Calculated properties

r²SCAN gives LaCu (Pnma, no. 62) (ISPIN = 1) a formation energy of -0.16 eV atom⁻¹. r²SCAN predicts that Na$_2$GaH$_5$ (I4$_1$/amd, no. 141) has a rigidity modulus of 11 GPa and a Young's modulus of elasticity of 27 GPa. r2SCAN+U gives SrCo$_4$O$_8$ (C2/m, no. 12) a maximum local moment m$_{max}$ of 1.03 Bohr magnetons, a magnetization of 0.00 T and an energy by which FM order is favored over the best competing order of -20 meV per magnetic atom. r²SCAN gives HgAl$_2$O(BO$_3$)$_2$ (R32, no. 155) a rigidity modulus of 33 GPa and a Young's modulus of elasticity of 91 GPa. r²SCAN predicts that D022 TiAl$_3$ has a rigidity modulus of 98 GPa and a Young's modulus of elasticity of 228 GPa. In the lab, it shows a shear modulus of 93 GPa (tI8, polycrystal, average of single-crystal constants) and a Young's modulus of 215 GPa. r2SCAN+rVV10 predicts that InSnAs (Imm2, no. 44) has a magnetic moment of 0.00 Bohr magnetons per atom. r²SCAN gives Sr$_2$Pt$_7$Al$_{12}$ (P$\bar{6}$, no. 174) a ρ$_{calc}$ of 8.53 g/cm³, an E$_{compound}$ − E$_{competing}$ phases of 14 meV atom⁻¹, an E$_{coh}$ of 5.12 eV atom⁻¹ and a DOS at the Fermi level of 0.34 per eV per atom. r²SCAN predicts that the (211) surface of Sc4Ru7Ge6 (Im-3m) has a surface energy of 1.79 J/m². r²SCAN gives the (110) face of kesterite AgCuZnSnSe$_4$ (remark: may be polar) a surface energy of 0.43 J/m². r²SCAN predicts that Gd$_5$Y$_3$O$_{12}$ (I2$_1$2$_1$2$_1$, no. 24) has a volume of 15.4 Å³/atom. r²SCAN predicts that the (001) face of Y$_4$PdGa$_3$ (Pmm2, no. 25) has a surface energy of 0.87 J/m². r2SCAN+U predicts that Cu$_6$FeO$_8$ (Fm$\bar{3}$m, no. 225) has a ρ$_{calc}$ of 5.05 g/cm³, an E$_{compound}$ − E$_{competing}$ phases of 80 meV atom⁻¹ and a DOS at the Fermi level of 0.01 per eV per atom. r²SCAN predicts that Y$_2$MnIr$_3$ (P6$_3$/mmc, no. 194) has a rigidity modulus of 62 GPa and a Young's modulus of elasticity of 167 GPa. r2SCAN+DMFT at 600 K with a fixed double counting, paramagnetic gives Ti6C3O2 (C2/m) a paramagnetic DMFT band gap of 0.0 eV, a m*/m$_{band}$ (DMFT) of 1.15, a coefficient of the T-linear electronic heat capacity per formula unit in DMFT of 9.4 mJ/(mol K²), a DMFT instantaneous local magnetic moment of 1.516 Bohr magnetons and a local magnetic moment at long times in dynamical mean-field theory of 0.08 Bohr magnetons. r²SCAN gives Sr$_2$La$_2$O$_5$ (Cmce, no. 64) a volume of 15.9 Å³/atom. derived from r2SCAN and from AFQMC on cohesion (with the RPA's size correction) predicts that calcite-type ScBO3 (R-3c) has an AFQMC cohesive energy density of 0.696 eV/Å³.